Calculated properties

[r2SCAN] LaPd2Ge in Pnma, no. 62: K_0 = 108 GPa
[r2SCAN] Eu6TeO12 in R-3: K_0 = 139 GPa
[r2SCAN] CsSc4Se6 in Pmm2, no. 25: K_0 = 35 GPa
[r2SCAN] Sc3InO2 in Pmmn, no. 59: K_0 = 80 GPa
[r2SCAN] NiPdIn2 in Fm-3m: K_0 = 135 GPa
[PBEsol] Ni4GaGe3 in Pm: K_0 = 155 GPa
[r2SCAN+U] CrTiO3 in P-1, no. 2: K_0 = 215 GPa
[r2SCAN] Ru3Al2 in I4/mmm, no. 139: K_0 = 240 GPa
[r2SCAN] ScTi5N6 in C2/m, no. 12: K_0 = 281 GPa
[r2SCAN+rVV10] InHf2AsTe2 in P-3m1, no. 164: K_0 = 53 GPa
[r2SCAN] Zr3CTe in Cmcm, no. 63: K_0 = 132 GPa
[r2SCAN] Sc6Ni13Pt3Si7 in R3m, no. 160: K_0 = 174 GPa
[r2SCAN] ordered Ge0.125Si0.875 in Pmma, no. 51: K_0 = 94 GPa
[r2SCAN+U] TiV9O25 in P1: K_0 = 30 GPa
[r2SCAN+U] Ca4Fe14O25 in R32, no. 155: K_0 = 148 GPa
[r2SCAN] Ca5Al6V4O24 in I4122, no. 98: K_0 = 131 GPa
[r2SCAN] GeNb6O16 in Cc, no. 9: K_0 = 116 GPa
[r2SCAN] Ba4Zr4Al14Te in P2/m, no. 10: K_0 = 36 GPa
[r2SCAN] Na6Sr4TaSbO12 in F222, no. 22: K_0 = 86 GPa
[r2SCAN] La2AlRhO6 in Pmc21, no. 26: K_0 = 191 GPa
[LDA] Pt4Si in Cmmm: K_0 = 264 GPa
[r2SCAN] Ni3Sn2Sb in Cmcm: K_0 = 128 GPa
[r2SCAN] ScNbFeAl3 in R-3m, no. 166: K_0 = 126 GPa
[r2SCAN+rVV10] NaInGeSe4 in I-4: K_0 = 23 GPa
[r2SCAN] Ba3Ca2Si2N6 in C2/c, no. 15: K_0 = 83 GPa
[r2SCAN] SrSnF6 in R-3, no. 148: K_0 = 51 GPa
[r2SCAN] Pt2Al in Pnma, no. 62: K_0 = 224 GPa
[r2SCAN] Mg3TeO6 in C2/c: K_0 = 134 GPa
[r2SCAN] Gd2AlO3N in I4mm, no. 107: K_0 = 196 GPa
[PBEsol] Rb2Ti3InBi4 in R-3m, no. 166: K_0 = 28 GPa
[LDA] In2Ti8N7 in P-6m2, no. 187: K_0 = 225 GPa
[PBEsol] KCo2Al9 in P6/mmm: K_0 = 79 GPa